Simulation summary

Calculations on free-standing SnO2 in the rutile structure (P42/mnm, (100) slab, thickness = 6 cation layers) (2 by 1 cell, each surface having taken up 3 HF for every 30 Å²) with r2SCAN+rVV10 (remark: not checked against measurements; some molecules are loosely bound and turn easily; sensitive to the arrangement of H; the k-mesh can miss a band edge) yield an electron affinity (from the bulk band edge, mean of both faces) of 7.00 eV.

With one-shot HSE06 on r2SCAN+rVV10 orbitals and geometries, we obtain for a free-standing (201) slab of antipolar orthorhombic (Pbca) HfO2 with 8 cation layers (orientation given for a 10.0 × 5.2 × 5.0 Å bulk cell, each surface carrying 3 adsorbed H2O per 74 Å²) (remark: not checked against measurements; sensitive to the arrangement of H; the k-mesh can miss a band edge) an electron affinity (from the bulk band edge, face with the higher vacuum level) of 1.99 eV and an electron affinity (from the bulk band edge, face with the lower vacuum level) of 1.63 eV.

With one-shot HSE06 on r2SCAN+rVV10 orbitals and geometries, we obtain for free-standing TiO2 in the rutile structure (P42/mnm, (001) slab, thickness = 10 cation layers) (2×2 supercell of 84 Å², on each face 4 O sites each replaced by 2 F) (remark: not checked against measurements; one-shot gaps come out too wide in this compound; the k-mesh can miss a band edge) an electron affinity (mean of both faces) of 5.35 eV and a calculated band gap (counting any surface states) of 4.09 eV.

With HSE06 on r2SCAN+rVV10 geometries, we obtain for a freestanding Hf0.5Zr0.5O2 membrane with (011) faces and 8 cation layers, derived from the polar oIII polymorph (Pca2_1) (polarization along the c axis, alternating Hf/Zr layers, bare surfaces) (remark: not checked against measurements; it may have no barrier to the lower form; only metastable; the k-mesh can miss a band edge) an electron affinity (from the bulk band edge, polarization's positive face) of 0.30 eV and an electron affinity (from the bulk band edge, polarization's negative face) of 2.16 eV.

Calculations on a free-standing (011) film of 8 cation layers cut from polar orthorhombic (Pca21) ZrO2 (polar axis c, with 3 × (O replaced by NH) on each face per 38 Å² cell) with one-shot HSE06 on r2SCAN+rVV10 orbitals and geometries (remark: not checked against measurements; sensitive to the arrangement of H; the k-mesh can miss a band edge) yield an electron affinity (from the bulk band edge, polarization's positive face) of 0.21 eV and an electron affinity (from the bulk band edge, polarization's negative face) of 0.67 eV.

Calculations on free-standing TiO2 in the rutile structure (P42/mnm, (110) slab, thickness = 6 cation layers) (La,F co-doped 2×1 cell, 1 La on Ti and 1 F on O per 38 Å² cell, bare, dopants in the outermost cation layer) with one-shot HSE06 on r2SCAN+rVV10 orbitals and geometries (remark: not checked against measurements; one-shot gaps come out too wide in this compound; the k-mesh can miss a band edge) yield an electron affinity (face near the dopants) of 1.78 eV, an electron affinity (far face) of 4.41 eV and a calculated band gap (counting any surface states) of 3.93 eV.

With one-shot HSE06 on r2SCAN+rVV10 orbitals and geometries, we obtain for a free-standing (101) film of 6 cation layers cut from anatase (I41/amd) TiO2 (2×1 cell, bare, doped with 1 Ta for Ti and 1 N for O per 39 Å² cell, dopants in the second cation layer) (remark: not checked against measurements; one-shot gaps come out too wide in this compound; the k-mesh can miss a band edge) an electron affinity (face near the dopants) of 4.53 eV, an electron affinity (far face) of 4.25 eV and a calculated band gap (counting any surface states) of 3.71 eV.

With one-shot HSE06 on r2SCAN+rVV10 orbitals and geometries, we obtain for a 4-cation-layer (0001) free-standing slab of La2O3 in the hexagonal P-3m1 phase (indexed using lattice parameters 3.9, 3.9 and 6.1 Å, applied biaxial strain of -2%, nothing adsorbed) (remark: not checked against measurements; the k-mesh can miss a band edge) an electron affinity (from the bulk band edge, mean of both faces) of 1.18 eV.